DFT results

1. chlorine-terminated silicon (111) surface with one Cl on each topmost atom, recoil ejection of Cl from the surface, one trajectory with 4.977 eV imparted along the outward normal to the topmost atom, Cl, held to the surface by 1 Cl-Si bond, 1.15 nm² surface cell at 0 K: r2SCAN molecular dynamics ΔE<sub>pot</sub>(t = 10.26 fs) 1.01 eV, ΔE<sub>pot</sub>(t = 23.04 fs) 2.24 eV, ΔE<sub>pot</sub>(t = 39.39 fs) 3.27 eV, ΔE<sub>pot</sub>(t = 57.44 fs) 3.96 eV, ΔE<sub>pot</sub>(t = 85.27 fs) 4.29 eV
2. clean m-HfO<sub>2</sub>(-111), one impact of a neutral 15 eV Ar atom, incident along the normal, aimed at a point 0.1 Å from the highest atom, which is O, on a line that passes 0.10 Å from O at the top and 1.82 Å from Hf 0.9 Å below the top, slab at 0 K, depths below the host's highest atom, negative above it: r2SCAN molecular dynamics (remark: one trajectory, not a mean) ΔE<sub>pot</sub>(t = 1.3 fs) -0.01 eV, ΔE<sub>pot</sub>(t = 8.9 fs) 0.14 eV, ΔE<sub>pot</sub>(t = 16.7 fs) 1.64 eV, ΔE<sub>pot</sub>(t = 25.8 fs) 6.60 eV, ΔE<sub>pot</sub>(t = 28.1 fs) 7.51 eV, ΔE<sub>pot</sub>(t = 66.8 fs) 7.25 eV
3. bare W(100) surface, recoil ejection of W from the surface, one recoil event of 8.911 eV, momentum normal to the surface and toward the vacuum, outermost W held to the surface by 9 W–W bonds, 0.80 nm² cell at 0 K: r2SCAN molecular dynamics ΔE<sub>pot</sub>(t = 17.16 fs) 1.09 eV, ΔE<sub>pot</sub>(t = 37.05 fs) 2.86 eV, ΔE<sub>pot</sub>(t = 60.09 fs) 4.42 eV, ΔE<sub>pot</sub>(t = 82.45 fs) 5.46 eV, ΔE<sub>pot</sub>(t = 114.15 fs) 6.49 eV, ΔE<sub>pot</sub>(t = 150.06 fs) 7.25 eV
4. bare Pt(111), one impact of a neutral 6.8 eV Xe atom, incident at 30° from the normal, on a line that passes 1.91 Å from Pt at the top and 0.58 Å from Pt at the top, slab at 0 K, depths below the host's highest atom, negative above it: r2SCAN molecular dynamics (remark: one trajectory, not a mean) ΔE<sub>pot</sub>(t = 1.3 fs) -0.06 eV, ΔE<sub>pot</sub>(t = 24 fs) -0.11 eV, ΔE<sub>pot</sub>(t = 44.4 fs) -0.11 eV, ΔE<sub>pot</sub>(t = 64.9 fs) 0.20 eV, ΔE<sub>pot</sub>(t = 86.6 fs) 1.66 eV, ΔE<sub>pot</sub>(t = 119.7 fs) 3.64 eV
5. bare Cu(111) surface, one impact of a neutral 75 eV Ar atom, launched straight down at a 0 K slab, toward a spot 0.1 Å from the highest Cu atom, on a line 0.10 Å from a top Cu and 1.36 Å from another Cu 2.1 Å below the top, depths counted down from the highest host atom, negative values lying above it: r2SCAN molecular dynamics (remark: the pseudopotentials make the closest collision's repulsion too high; one trajectory, not a mean) ΔE<sub>pot</sub>(t = 0.7 fs) -0.03 eV, ΔE<sub>pot</sub>(t = 4.1 fs) -0.02 eV, ΔE<sub>pot</sub>(t = 7.5 fs) 0.15 eV, ΔE<sub>pot</sub>(t = 10.9 fs) 1.36 eV, ΔE<sub>pot</sub>(t = 14.5 fs) 15.38 eV, ΔE<sub>pot</sub>(t = 17 fs) 46.75 eV
6. α-cristobalite SiO2(101) with 4.9 OCH3 per nm², recoil ejection of CH3 from the surface, kick along the outward normal to the group CH3 as a whole, which has 1 C-O bond to the surface and whose C lies 1.02 Å below the highest atom, 1.63 nm² cell at 0 K, one trajectory after a recoil of 6.186 eV: r2SCAN molecular dynamics ΔE<sub>pot</sub>(t = 157.25 fs) 4.86 eV, ΔE<sub>pot</sub>(t = 196.25 fs) 4.91 eV
7. (2×1)-reconstructed Si<sub>0.5</sub>Ge<sub>0.5</sub>(100) surface with every dimer atom capped by a single Cl, recoil ejection of Cl from the surface, kick 50° from the outward normal at a random open azimuth to the Cl atom, which has 1 Cl-Ge bond to the surface and is outermost, 1.22 nm² cell at 0 K, one trajectory after a recoil of 5.251 eV: r2SCAN molecular dynamics ΔE<sub>pot</sub>(t = 16.89 fs) 0.82 eV, ΔE<sub>pot</sub>(t = 39.75 fs) 2.59 eV, ΔE<sub>pot</sub>(t = 69.73 fs) 3.34 eV, ΔE<sub>pot</sub>(t = 102.16 fs) 3.60 eV